{"compound": "NaLiTa2O6", "space_group": "R32, rhombohedral", "method": "PBE", "cell volume per atom [Å³/atom]": 11.5}